formula & space group & case & theory & remark & result \\
\hline
formation of gas-phase Mn2(C8H20O4Sb)4 from crystalline Mn2(C8H20O4Sb)4 & - & crystalline molecular solid, P-1 symmetry, primitive-cell Z = 1 & r2SCAN-D4//rev-vdW-DF2 & the same calculation in rev-vdW-DF2 missed its lab check on differences between like compounds & static sublimation energy (no vibrations) 232.4 kJ/mol; sublimation enthalpy at 298 K (estimated as the static energy minus 2RT) 227.5 kJ/mol; D4 dispersion part of the static sublimation energy 157.6 kJ/mol \\
MgO & Fm-3m & Ga on Mg's site next to Ti on Mg's site, charge 0, spin 1/2, about C2v symmetry, nucleus: Ti with 6 O at 2.05 to 2.34 Å, part of the defect and with the most spin & DD-PBE0 on HSE06 geometries & not checked against measurements; this charge is never the stable one & quadrupole coupling eQVzz/h of ⁴⁷Ti 31.4 MHz \\
hydroxylated monoclinic HfO2(-111) slab carrying 2.3 terminal OH groups, 2.3 bridging OH groups and 2.3 H2O molecules per square nanometer of surface & - & surface Hf atom (bonded to 6 O, and to O of the adsorbate; 1.9 Å below the adsorbate-free surface's top heavy atom) beside reacted hexafluoroacetylacetone (enol) (split into C5HF6O2 (on Hf) and H (on O)), surface coverage 0.76 nm⁻² & r2SCAN ΔSCF on r2SCAN+rVV10 geometries & its lab check passed, but had no case like this; other products may be lower; less sure for a transition metal in a compound & core-level Hf 4f7/2 binding-energy shift (relative to the substrate's own line) 0.48 eV; initial-state part of the Hf 4f7/2 shift (relative to the substrate's own line) 0.37 eV; final-state (screening) part of the Hf 4f7/2 shift (relative to the substrate's own line) 0.11 eV \\
clean (110) surface of tungsten & - & N atom (bonded to 2 N, and to W of the surface) of intact adsorbed benzotriazole, surface coverage 0.88 nm⁻² & PBEsol ΔSCF on r2SCAN+rVV10 geometries & not checked against measurements & core-level N 1s binding-energy shift (relative to N bonded to 2 N in gaseous benzotriazole, after adding the adsorbate-free surface's work function) -1.99 eV \\
GeS2 glass & - & one Xe atom & PBE0-D3(BJ) on r2SCAN+rVV10 geometries & not checked against measurements; a learned potential made the glass & solution energy at the lowest site (from the free gas, negative if bound, median over 5 cells) -0.28 eV \\
H interstitial near the interface of fully strained In0.5Ga0.5As on InP(001) & - & 3.1 Å into In0.5Ga0.5As from interface 1, bonded to 1 As in charge state +1 and to 1 Ga in charge state -1 & r2SCAN & one site in one model; one charge is only metastable; the same calculation in HSE06 missed its lab check & transition level above valence band of In0.5Ga0.5As (+1/0) 0.82 eV; transition level above valence band of In0.5Ga0.5As (+1/-1) 0.52 eV; transition level above valence band of In0.5Ga0.5As (0/-1) 0.21 eV \\
W-O bond breaking by acid hydrolysis (H3O⁺, aqueous) in the WO2(OH)-OWO2OH cluster model of WO3 & - & 3 additional explicit water molecules, 1 M etchant, hydrolysis & PBE0-D3(BJ)/SMD//B3LYP-D4 & this method missed its lab check; the change with temperature is unreliable; the metal has fewer neighbors than in many solids, so may react far more easily than its film; the metal may hold too few waters; ωB97M-V's barriers on metals are below measured ones; forms with a further bridge, which can be much lower, were left out & log10 of the Eyring rate per bond in s⁻¹ (80 °C, 1 mol/L of etchant) 5.5; log10 of the Eyring rate per bond in s⁻¹ (160 °C, 1 mol/L of etchant) 4.8 \\
single Ru adatom at an A step (with a square microfacet) of Hf(0001) & - & - & transition-state theory on r2SCAN+rVV10 with PBEsol's prefactor & this method missed its lab check on barriers; the slab's magnetism may be an artefact & rate per path of hopping on the terrace (25 °C) 4.6e+07 s⁻¹; rate per path of hopping on the terrace (100 °C) 4.3e+08 s⁻¹; rate per path of hopping on the terrace (250 °C) 5.5e+09 s⁻¹; rate per path of hopping on the terrace (400 °C) 2.3e+10 s⁻¹ \\
arsenic-vacancy–hydrogen complex near the interface of Al2O3-capped cation-terminated In0.5Ga0.5As(001) & - & 4.9 Å deep in In0.5Ga0.5As, from interface 1 at its cation-terminated top (001) face bordering Al2O3 & r2SCAN & one site in one model; not checked against measurements & binding energy (positive if bound) relative to a free H atom (charge +2 before and after) 3.15 eV \\
α-cristobalite SiO2(101) surface with 4.9 single silanol groups per nm² & - & band of the Si-O stretch of OH bonded to Si (mixed with the motion of the slab's own bonds; bend of OH bonded to Si; the higher in wavenumber of 2 such; 7 modes per cell) at the reacting site before the step Zr-O-H* + HfCl4 → Zr-O-HfCl3* + HCl (earlier: ZrCl4 binds at O-H and loses Cl as HCl, then H2O replaces the grafted group's Cl with OH, releasing HCl (three times)), in-plane cell area of 1.6 nm² & r2SCAN+rVV10 & such values missed their lab check in r2SCAN+rVV10 & harmonic wavenumber of the band's lowest mode 914 cm-1; harmonic wavenumber of the band's highest mode 1011 cm-1; harmonic wavenumber (as seen by a field normal to the surface) 941 cm-1; harmonic wavenumber (as seen by a field parallel to the surface) 956 cm-1 \\
gas-phase dissociative ionization e⁻ + Si(NMe2)(OMe)2 → Si(OMe)2 + NMe2⁺ (rearranged) + 2 e⁻ & - & - & PBE0-D3(BJ)//ωB97X-D3(BJ) & not checked against measurements & thermochemical threshold energy at 0 K 7.86 eV \\
Tl-doped Si3Ge (P-4m2, 3.12% of Ge sites substituted, 3.8×10²⁰ cm⁻³) & - & ordered-alloy model without spin-orbit coupling, periodic arrangement of neutral dopant atoms, undoped bulk r2SCAN cell dimensions & r2SCAN & not checked against measurements; the mass is rough, as the band is strongly mixed & band velocity relative to the undoped band's (corrected for the array's band folding, at the Fermi surface) 0.91 \\
(0001) face of bare titanium & - & ordered monolayer of the phosphonic acid C4H11O3P (R-PO(OH)2 → RPO3H* + ½ H2, R = butyl), 3.85 molecules/nm², 2 per cell & optB88-vdW on rev-vdW-DF2 geometries & this kind of calculation missed its lab check; r2SCAN+rVV10's magnetism here may be an artefact; such changes were mostly too negative; noisy by about 0.05 eV; without spin, though the layer may be magnetic & change in work function on coating -1.99 eV \\
2×1-reconstructed clean Si(001) & - & neutral Te atom on Si's site, A = 2.36 nm² per surface cell & r2SCAN+rVV10 & a structure isn't fully relaxed & mean length of the Te atom's bonds to the host (in the ninth atomic layer) 2.65 Å \\
parallel bilayer of H-WTe2 on PtS2 in AbC CaC stacking & - & site order bottom to top, uppercase = anion, coherently strained layers & optB86b-vdW & not checked against measurements; sensitive to the choice of valence shells & energy relative to AbC AbA stacking 81.79 meV per unit cell; interlayer spacing between the facing atomic planes 3.845 Å \\
gas-phase reaction Ti(CH3)Cl3 + HI → Ti(CH3)Cl2I + HCl & - & - & transition-state theory with Eckart tunneling on ωB97M-V//ωB97X-D3(BJ) & this method missed its lab check on rates & log10 of the rate constant in cm³ molecule⁻¹ s⁻¹ (100 °C, high-pressure limit) -22.3; log10 of the rate constant in cm³ molecule⁻¹ s⁻¹ (200 °C, high-pressure limit) -20.3; log10 of the rate constant in cm³ molecule⁻¹ s⁻¹ (300 °C, high-pressure limit) -19.0; log10 of the rate constant in cm³ molecule⁻¹ s⁻¹ (400 °C, high-pressure limit) -18.0 \\
HCOOH* → COOH* + H* on Rh(111) precovered with 9.9 F/nm² & - & in-plane cell area 1.01 nm² & r2SCAN+rVV10//rev-vdW-DF2 & the same calculation in rev-vdW-DF2 missed its lab check on clean surfaces' barriers; the barrier may be too high, as the path starts above the reactants' lowest state; the slab's lower magnetic state isn't used & activation barrier from the adsorbed reactant 1.07 eV; reverse activation barrier from the separately adsorbed products 0.81 eV \\
interstitial O near the interface of amorphous Al2O3 on amorphous InGaZnO4 & - & 5.0 Å into the amorphous Al2O3 from interface 2, bonded to 1 O at charge +2, bonded to 3 Al at charge -2 & HSE06 & one site in one model; its depth differs with its charge; this method missed its lab check; includes rebonding & mass-weighted displacement ΔQ between the charge states (0/-2) 16.4 amu^½ Å \\
clean (111) surface of copper & - & C atom (bonded to 3 H and N; one of 6 alike) of intact adsorbed Sb(NMe2)3, surface coverage 1.14 nm⁻² & r2SCAN ΔSCF on r2SCAN+rVV10 geometries & its lab check passed, but had no case like this & core-level C 1s binding energy (from the Fermi level, calibrated to one measured line) 284.95 eV \\
ceria (CeO2) & Fm-3m, No. 225 & Ni_Ce & DD-RSH-CAM & less sure for a partly filled d or f shell; r2SCAN misplaces the host's 4f levels; an unsure finite-size correction; this method missed its lab check & transition level above valence band (+6/+5) 0.65 eV; transition level below conduction band (+6/+5) 4.48 eV \\
amorphous indium gallium zinc oxide with an atomic ratio of In:Ga:Zn = 3:1:1 & - & In atom (with a share of the trapped electrons; neighbours O at 2.14, 2.15, 2.16 and 2.25 Å; nearest metal Zn at 2.55 Å; 2.93 Å from the defect) at interstitial H (charge -1; as a hydroxyl; nearest metals Ga at 2.5 Å, In at 2.7 Å, Ga at 2.7 Å, In at 2.9 Å and Ga at 3.1 Å) & r2SCAN & not checked against measurements; a learned potential made the glass; it may ionize in a larger cell; metals trap two of the electrons, and in HSE06 such forms are almost never as stable as charge +1; includes a lasting rearrangement of the glass; without the cell's charged background, about 0.2 eV higher per unit of positive charge; with the core hole its sign may differ & initial-state In 1s binding-energy shift (relative to its element's mean in the defect-free film) 0.10 eV; initial-state In 1s binding-energy shift (relative to the same atom without the defect) 0.31 eV \\
zinc-blende-type Al0.75Sc0.25N alloyed with Mg and Si at cation fractions of 8.33% and 8.33%, respectively & - & zero stress, one Al28Sc12Si4Mg4N48 special quasirandom structure (SQS) & PBEsol & not checked against measurements & energy relative to the wurtzite phase 103.4 meV per formula unit \\
In-Zn-O in the amorphous phase (In:Zn at. ratio 1:2) & - & O atom (neighbours Zn at 2.00 Å (which has 3 O), Zn at 2.02 Å (4 O), In at 2.11 Å (4 O), In at 2.31 Å (6 O); 2.66 Å from the defect) at an O vacancy (charge 0; the missing O was bonded to 2 In and 2 Zn; nearest metals In at 1.8 Å, Zn at 1.8 Å, Zn at 2.5 Å, In at 2.7 Å and Zn at 3.1 Å) & r2SCAN with half a core hole & such values missed their lab check; a learned potential made the glass & shift of the onset of the O K-edge absorption (relative to the same atom without the defect) -0.46 eV; shift of the centroid of the O K-edge absorption (relative to the same atom without the defect) -0.33 eV \\
monoclinic gallium oxide & - & O_i-O_i pair, charge state 0, 3-coordinated O site, C1 but close to Cs symmetry & HSE06 at r2SCAN's lattice & - & bond length O-O (the 2nd shortest at the defect, 80-site cell, one k-point) 1.431 Å; bond length O-O (the shortest at the defect, 80-site cell, one k-point) 1.428 Å \\
additional Sc atom in carbon-doped oxide (SiCOH) with one methyl per Si atom & - & net charge +2, mean of per-cell minimum-energy sites & r2SCAN & the glass is a bond-switching model & Bader charge of Sc 1.66 e; net spin moment 1 μB \\
polar orthorhombic (Pca21) Hf0.5Zr0.5O2 with Ba on 6.25% of the cation sites and compensating vacancies on 3.12% of the O sites & - & polar-phase (111) in-plane lattice, ε∥ = +2%, this phase in its lowest-energy epitaxial orientation, single quasirandom Hf15Zr15Ba2O62 supercell & LDA & not checked against measurements; the polar phase is strongly distorted; the best-oriented polar phase is strongly distorted & energy relative to the polar Pca21 film 0.0 meV per formula unit \\
wurtzite gallium nitride & - & V_N-As_N pair, total magnetic moment 0 μB for q = +1 and 1 μB for q = 0, metastable configuration at q = +1 & DD-r2SCAN + one-dimensional multiphonon theory with HSE06 coupling & from an extrapolated curve; such values missed their lab check badly, and real capture can be far faster & direct multiphonon capture cross-section at 300 K (electron capture at charge +1) 2.6e-14 cm² \\
interstitial O in amorphous In-Zn oxide (In:Zn = 1:3) & - & at a site where it rests at charge 0 as a peroxide ion, with O bonded to Zn at 1.98 Å, Zn at 2.04 Å, Zn at 2.42 Å, and O bonded to Zn at 1.98 Å, Zn at 2.04 Å, Fermi level at the conduction band minimum, against ½O2 & HISS & a learned potential made the glass; not checked against measurements, and a related check on crystals missed; a single hole may be bound too weakly; one site in one model; includes a lasting rearrangement of the glass & formation energy (charge -1) 0.25 eV \\
Si4O5N2 glass & - & reaction Si-O + HBr → Si-Br + H-O of one molecule with one Si-O bond, a single typical 1.64 Å bond between the attacked Si (bound to 3 O, 1 N) and the leaving O (bound to 2 Si, bond angle 117°) & r2SCAN on r2SCAN+rVV10 geometries & barely checked against measurements; a learned potential made the glass; probably about 0.2 eV too low, to judge by coupled cluster on molecules & transition-state energy (relative to the free gas and the empty glass) 2.74 eV; activation barrier (from the molecule's lowest state beside the bond) 1.03 eV \\
5-layer stack of InSe in AbbA BccB AbbA BccB CaaC stacking & - & stacking notation starts at the bottom, capitals mark anions & rev-vdW-DF2 with spin-orbit coupling & not checked against measurements & mean electrostatic potential at layer 2's atoms minus layer 1's (from the bottom) 11.7 mV; mean electrostatic potential at layer 3's atoms minus layer 2's (from the bottom) 16.6 mV; mean electrostatic potential at layer 4's atoms minus layer 3's (from the bottom) -11.3 mV; mean electrostatic potential at layer 5's atoms minus layer 4's (from the bottom) -30.1 mV \\
hexagonal lanthanum oxide & P-3m1, No. 164 & V_O-Si_La pair, charge +2, spin 1/2, on the O site with 6 La at a mean 2.73 Å, about Cs symmetry, nucleus: Si with 4 O at 1.65 to 1.68 Å, part of the defect, 6.0 Å from the atom with the most spin & r2SCAN on HSE06 geometries & - & net spin on the atom (in its Voronoi cell) 0.001 electrons \\
bare anatase-phase TiO2 (101) substrate & - & surface Ti atom (bonded to 5 O, and to O of the adsorbate; 0.7 Å below the adsorbate-free surface's top heavy atom) beside intact adsorbed iPrOH, surface coverage 0.86 nm⁻² & r2SCAN on r2SCAN+rVV10 geometries & - & Bader charge of Ti (ground state) 2.31 e; Bader charge of Ti (with the core hole, counting its charge) 2.10 e \\